crystal, system, method, shortest Sc–Si bond length between adsorbate and surface [Å], shortest Sc(adsorbate)–Sc(surface) bond length [Å], shortest C–Sc bond length between adsorbate and surface [Å], shortest O–Sc bond length between adsorbate and surface [Å], d_max(C-C) within the adsorbate [Å], maximum Sc-O bond length within the adsorbate [Å]
Sc(CH3C(O)CHC(CH2)O)(acac) adsorbed on Sc/Si-terminated ScSi(010) (axes c < a < b), acac: acetylacetonate, rev-vdW-DF2, 2.73, 3.30, 2.67, 2.02, 1.50, 2.19